Calculated properties

Within HSE, Ti (P6/mmm) (-2.4% uniaxial strain along [1-100]) is found to have a lowest zone-center optical phonon frequency (negative if imaginary) of 113.2 cm⁻¹.
Within rVV10, magnesium telluride (MgTe) (R-3m, rhombohedral) (uniaxially strained by -1% along [11-20]) is found to have a lowest zone-center optical phonon frequency (negative if imaginary) of 58.83 cm⁻¹.